DFT results

Task: estimate the r2SCAN+rVV10 shifted to the HSE06 gap result for monoclinic C3H8S2 (space group P21/c).
Answer: E_onset (direct absorption, α = 1/μm) 5.28 eV, calculated onset energy in excess of the band gap Eg 0.10 eV, E_onset (direct absorption, α = 10/μm) 5.63 eV, linear absorption coefficient (direct transitions, 589 nm) 0.00 per μm and limiting efficiency of a 0.5-micrometre-thick solar cell based on the direct absorption spectrum 0.0 %

Q: What does r2SCAN shifted to the HSE06 gap give for orthorhombic KSbF4 (space group Pmmn)?
A: The E_onset (direct absorption, α = 1/μm) is 5.91 eV, the calculated onset energy in excess of the band gap Eg is 0.22 eV, the E_onset (direct absorption, α = 10/μm) is 5.94 eV, the linear absorption coefficient (direct transitions, 589 nm) is 0.00 per μm and the limiting efficiency of a 0.5-micrometre-thick solar cell based on the direct absorption spectrum is 0.0 %.

Q: What does r2SCAN shifted to the HSE06 gap+SOC give for RbNpO4 (space group P21/c)?
A: The E_onset (direct absorption, α = 1/μm) is 3.02 eV, the calculated onset energy in excess of the band gap Eg is 0.23 eV, the E_onset (direct absorption, α = 10/μm) is 3.67 eV, the linear absorption coefficient (direct transitions, 589 nm) is 0.00 per μm and the limiting efficiency of a 0.5-micrometre-thick solar cell based on the direct absorption spectrum is 4.6 %.

Task: estimate the r2SCAN+rVV10 shifted to the HSE06 gap result for monoclinic Tl3Na2KBr6 (space group C2/m).
Answer: E_onset (direct absorption, α = 1/μm) 4.04 eV, calculated onset energy in excess of the band gap Eg 0.21 eV, E_onset (direct absorption, α = 10/μm) 4.66 eV, linear absorption coefficient (direct transitions, 589 nm) 0.00 per μm and limiting efficiency of a 0.5-micrometre-thick solar cell based on the direct absorption spectrum 0.0 %

Task: estimate the r2SCAN+U shifted to the HSE06 gap result for CrTa2O5N (space group Cmmm).
Answer: E_onset (direct absorption, α = 1/μm) 3.55 eV, calculated onset energy in excess of the band gap Eg 0.66 eV, E_onset (direct absorption, α = 10/μm) 3.81 eV, linear absorption coefficient (direct transitions, 589 nm) 0.00 per μm and limiting efficiency of a 0.5-micrometre-thick solar cell based on the direct absorption spectrum 1.2 %

Task: estimate the r2SCAN+rVV10 shifted to the HSE06 gap result for tribasic lead sulfate (Pb4O8SH2).
Answer: E_onset (direct absorption, α = 1/μm) 4.31 eV, calculated onset energy in excess of the band gap Eg 0.61 eV, E_onset (direct absorption, α = 10/μm) 4.69 eV, linear absorption coefficient (direct transitions, 589 nm) 0.00 per μm and limiting efficiency of a 0.5-micrometre-thick solar cell based on the direct absorption spectrum 0.0 %

Task: estimate the r2SCAN shifted to the HSE06 gap result for orthorhombic ReLi2Cl6 (space group Pnnm).
Answer: E_onset (direct absorption, α = 1/μm) 3.12 eV, calculated onset energy in excess of the band gap Eg 0.10 eV, E_onset (direct absorption, α = 10/μm) 3.37 eV, linear absorption coefficient (direct transitions, 589 nm) 0.00 per μm and limiting efficiency of a 0.5-micrometre-thick solar cell based on the direct absorption spectrum 2.5 %

Q: What does r2SCAN+U shifted to the HSE06 gap give for monoclinic FeBO3 (space group P21/c)?
A: The E_onset (direct absorption, α = 1/μm) is 3.86 eV, the calculated onset energy in excess of the band gap Eg is 0.05 eV, the E_onset (direct absorption, α = 10/μm) is 3.96 eV, the linear absorption coefficient (direct transitions, 589 nm) is 0.00 per μm and the limiting efficiency of a 0.5-micrometre-thick solar cell based on the direct absorption spectrum is 0.2 %.

Task: estimate the r2SCAN+rVV10 shifted to the HSE06 gap result for FrBiCl14 (space group P1).
Answer: E_onset (direct absorption, α = 1/μm) 3.51 eV, calculated onset energy in excess of the band gap Eg 0.04 eV, E_onset (direct absorption, α = 10/μm) 3.66 eV, linear absorption coefficient (direct transitions, 589 nm) 0.00 per μm and limiting efficiency of a 0.5-micrometre-thick solar cell based on the direct absorption spectrum 1.2 %

Q: What does r2SCAN+rVV10 shifted to the HSE06 gap give for trigonal Y3SBr7 (space group P3m1)?
A: The E_onset (direct absorption, α = 1/μm) is 4.56 eV, the calculated onset energy in excess of the band gap Eg is 0.26 eV, the E_onset (direct absorption, α = 10/μm) is 4.83 eV, the linear absorption coefficient (direct transitions, 589 nm) is 0.00 per μm and the limiting efficiency of a 0.5-micrometre-thick solar cell based on the direct absorption spectrum is 0.0 %.

Q: What does r2SCAN+rVV10 shifted to the HSE06 gap give for CsTmS2 (space group P63/mmc) (remark: 4f levels left out)?
A: The E_onset (direct absorption, α = 1/μm) is 3.85 eV, the calculated onset energy in excess of the band gap Eg is 0.78 eV, the E_onset (direct absorption, α = 10/μm) is 3.99 eV, the linear absorption coefficient (direct transitions, 589 nm) is 0.00 per μm and the limiting efficiency of a 0.5-micrometre-thick solar cell based on the direct absorption spectrum is 0.1 %.

Task: estimate the r2SCAN+U+rVV10 shifted to the HSE06 gap result for rhombohedral SnMn3Cl8 (space group R-3m).
Answer: E_onset (direct absorption, α = 1/μm) 4.35 eV, calculated onset energy in excess of the band gap Eg 0.36 eV, E_onset (direct absorption, α = 10/μm) 4.56 eV, linear absorption coefficient (direct transitions, 589 nm) 0.00 per μm and limiting efficiency of a 0.5-micrometre-thick solar cell based on the direct absorption spectrum 0.0 %

Task: estimate the r2SCAN shifted to the HSE06 gap result for Zn3WN4 (space group Pmn21).
Answer: E_onset (direct absorption, α = 1/μm) 4.30 eV, calculated onset energy in excess of the band gap Eg 0.45 eV, E_onset (direct absorption, α = 10/μm) 4.36 eV, linear absorption coefficient (direct transitions, 589 nm) 0.00 per μm and limiting efficiency of a 0.5-micrometre-thick solar cell based on the direct absorption spectrum 0.0 %

Task: estimate the r2SCAN+rVV10 shifted to the HSE06 gap result for rhombohedral ordered Cs0.5Li0.5BBr4 (space group R-3).
Answer: E_onset (direct absorption, α = 1/μm) 6.04 eV, calculated onset energy in excess of the band gap Eg 0.03 eV, E_onset (direct absorption, α = 10/μm) 6.37 eV, linear absorption coefficient (direct transitions, 589 nm) 0.00 per μm and limiting efficiency of a 0.5-micrometre-thick solar cell based on the direct absorption spectrum 0.0 %

Task: estimate the r2SCAN+U shifted to the HSE06 gap result for MnIn2F8 (space group C2/m).
Answer: E_onset (direct absorption, α = 1/μm) 4.11 eV, calculated onset energy in excess of the band gap Eg 0.90 eV, E_onset (direct absorption, α = 10/μm) 7.00 eV, linear absorption coefficient (direct transitions, 589 nm) 0.00 per μm and limiting efficiency of a 0.5-micrometre-thick solar cell based on the direct absorption spectrum 0.3 %

Q: What does r2SCAN shifted to the HSE06 gap give for monoclinic CuC2N8·H2O (space group C2/c)?
A: The E_onset (direct absorption, α = 1/μm) is 4.41 eV, the calculated onset energy in excess of the band gap Eg is 0.03 eV, the E_onset (direct absorption, α = 10/μm) is 4.48 eV, the linear absorption coefficient (direct transitions, 589 nm) is 0.00 per μm and the limiting efficiency of a 0.5-micrometre-thick solar cell based on the direct absorption spectrum is 0.0 %.

Q: What does r2SCAN shifted to the HSE06 gap give for monoclinic Nb3LaO9 (space group P21/m)?
A: The E_onset (direct absorption, α = 1/μm) is 4.16 eV, the calculated onset energy in excess of the band gap Eg is 0.13 eV, the E_onset (direct absorption, α = 10/μm) is 4.37 eV, the linear absorption coefficient (direct transitions, 589 nm) is 0.00 per μm and the limiting efficiency of a 0.5-micrometre-thick solar cell based on the direct absorption spectrum is 0.0 %.

Task: estimate the r2SCAN+rVV10 shifted to the HSE06 gap result for monoclinic C9H7BrN2O4 (space group P21).
Answer: E_onset (direct absorption, α = 1/μm) 4.15 eV, calculated onset energy in excess of the band gap Eg 1.01 eV, E_onset (direct absorption, α = 10/μm) 4.59 eV, linear absorption coefficient (direct transitions, 589 nm) 0.00 per μm and limiting efficiency of a 0.5-micrometre-thick solar cell based on the direct absorption spectrum 0.8 %

Task: estimate the r2SCAN+rVV10 shifted to the HSE06 gap result for triclinic Sc(OH)Br2·5H2O (space group P-1).
Answer: E_onset (direct absorption, α = 1/μm) 5.64 eV, calculated onset energy in excess of the band gap Eg 0.09 eV, E_onset (direct absorption, α = 10/μm) 6.53 eV, linear absorption coefficient (direct transitions, 589 nm) 0.00 per μm and limiting efficiency of a 0.5-micrometre-thick solar cell based on the direct absorption spectrum 0.0 %

Task: estimate the r2SCAN shifted to the HSE06 gap result for monoclinic Pu2Si2O7 (space group C2/m).
Answer: E_onset (direct absorption, α = 1/μm) 3.50 eV, calculated onset energy in excess of the band gap Eg 0.08 eV, E_onset (direct absorption, α = 10/μm) 3.58 eV, linear absorption coefficient (direct transitions, 589 nm) 0.00 per μm and limiting efficiency of a 0.5-micrometre-thick solar cell based on the direct absorption spectrum 1.2 %

Q: What does r2SCAN+rVV10 shifted to the HSE06 gap give for monoclinic ReHgO4Cl (space group C2/m)?
A: The E_onset (direct absorption, α = 1/μm) is 4.40 eV, the calculated onset energy in excess of the band gap Eg is 0.14 eV, the E_onset (direct absorption, α = 10/μm) is 4.87 eV, the linear absorption coefficient (direct transitions, 589 nm) is 0.00 per μm and the limiting efficiency of a 0.5-micrometre-thick solar cell based on the direct absorption spectrum is 0.0 %.

Q: What does r2SCAN shifted to the HSE06 gap+SOC give for rhombohedral Ta3Zn2Bi3O14 (space group R-3m)?
A: The E_onset (direct absorption, α = 1/μm) is 3.28 eV, the calculated onset energy in excess of the band gap Eg is 0.25 eV, the E_onset (direct absorption, α = 10/μm) is 3.69 eV, the linear absorption coefficient (direct transitions, 589 nm) is 0.00 per μm and the limiting efficiency of a 0.5-micrometre-thick solar cell based on the direct absorption spectrum is 2.4 %.

Task: estimate the r2SCAN+rVV10 shifted to the HSE06 gap result for monoclinic PaTl2Br6 (space group P21/c).
Answer: E_onset (direct absorption, α = 1/μm) 4.26 eV, calculated onset energy in excess of the band gap Eg 1.03 eV, E_onset (direct absorption, α = 10/μm) 5.88 eV, linear absorption coefficient (direct transitions, 589 nm) 0.00 per μm and limiting efficiency of a 0.5-micrometre-thick solar cell based on the direct absorption spectrum 0.3 %

Task: estimate the r2SCAN shifted to the HSE06 gap result for monoclinic ReCs2F7 (space group C2/c).
Answer: E_onset (direct absorption, α = 1/μm) 6.98 eV, calculated onset energy in excess of the band gap Eg 3.37 eV, E_onset (direct absorption, α = 10/μm) 7.32 eV, linear absorption coefficient (direct transitions, 589 nm) 0.00 per μm and limiting efficiency of a 0.5-micrometre-thick solar cell based on the direct absorption spectrum 0.0 %

Task: estimate the r2SCAN+U+rVV10 shifted to the HSE06 gap result for triclinic ordered Cs0.5Na0.5FeBr4 (space group P-1).
Answer: E_onset (direct absorption, α = 1/μm) 3.07 eV, calculated onset energy in excess of the band gap Eg 0.09 eV, E_onset (direct absorption, α = 10/μm) 3.22 eV, linear absorption coefficient (direct transitions, 589 nm) 0.00 per μm and limiting efficiency of a 0.5-micrometre-thick solar cell based on the direct absorption spectrum 3.7 %

Q: What does r2SCAN shifted to the HSE06 gap give for orthorhombic Cu2SiO3 (space group Cmc21)?
A: The E_onset (direct absorption, α = 1/μm) is 3.76 eV, the calculated onset energy in excess of the band gap Eg is 0.79 eV, the E_onset (direct absorption, α = 10/μm) is 4.95 eV, the linear absorption coefficient (direct transitions, 589 nm) is 0.00 per μm and the limiting efficiency of a 0.5-micrometre-thick solar cell based on the direct absorption spectrum is 1.2 %.

Task: estimate the r2SCAN+rVV10 shifted to the HSE06 gap result for orthorhombic EuFrI3 (space group Cmcm).
Answer: E_onset (direct absorption, α = 1/μm) 3.23 eV, calculated onset energy in excess of the band gap Eg 0.07 eV, E_onset (direct absorption, α = 10/μm) 6.73 eV, linear absorption coefficient (direct transitions, 589 nm) 0.00 per μm and limiting efficiency of a 0.5-micrometre-thick solar cell based on the direct absorption spectrum 2.6 %

Q: What does r2SCAN shifted to the HSE06 gap give for trigonal AcGaP2O8 (space group P-3)?
A: The E_onset (direct absorption, α = 1/μm) is 7.78 eV, the calculated onset energy in excess of the band gap Eg is 0.60 eV, the E_onset (direct absorption, α = 10/μm) is 8.52 eV, the linear absorption coefficient (direct transitions, 589 nm) is 0.00 per μm and the limiting efficiency of a 0.5-micrometre-thick solar cell based on the direct absorption spectrum is 0.0 %.

Task: estimate the r2SCAN+U shifted to the HSE06 gap result for trigonal CeBaTlBr6 (space group P-31c).
Answer: E_onset (direct absorption, α = 1/μm) 5.89 eV, calculated onset energy in excess of the band gap Eg 1.26 eV, E_onset (direct absorption, α = 10/μm) 7.07 eV, linear absorption coefficient (direct transitions, 589 nm) 0.00 per μm and limiting efficiency of a 0.5-micrometre-thick solar cell based on the direct absorption spectrum 0.0 %

Task: estimate the r2SCAN+rVV10 shifted to the HSE06 gap result for monoclinic CdPb2O2Br2 (space group C2/m).
Answer: E_onset (direct absorption, α = 1/μm) 3.36 eV, calculated onset energy in excess of the band gap Eg 0.27 eV, E_onset (direct absorption, α = 10/μm) 4.25 eV, linear absorption coefficient (direct transitions, 589 nm) 0.00 per μm and limiting efficiency of a 0.5-micrometre-thick solar cell based on the direct absorption spectrum 1.5 %

Task: estimate the r2SCAN shifted to the HSE06 gap+SOC result for monoclinic TaTiBi3O9 (space group P21).
Answer: E_onset (direct absorption, α = 1/μm) 4.11 eV, calculated onset energy in excess of the band gap Eg 0.31 eV, E_onset (direct absorption, α = 10/μm) 4.58 eV, linear absorption coefficient (direct transitions, 589 nm) 0.00 per μm and limiting efficiency of a 0.5-micrometre-thick solar cell based on the direct absorption spectrum 0.0 %

Task: estimate the r2SCAN shifted to the HSE06 gap result for Cu3(PO4)2 (space group P21/c).
Answer: E_onset (direct absorption, α = 1/μm) 3.91 eV, calculated onset energy in excess of the band gap Eg 0.05 eV, E_onset (direct absorption, α = 10/μm) 4.02 eV, linear absorption coefficient (direct transitions, 589 nm) 0.00 per μm and limiting efficiency of a 0.5-micrometre-thick solar cell based on the direct absorption spectrum 0.1 %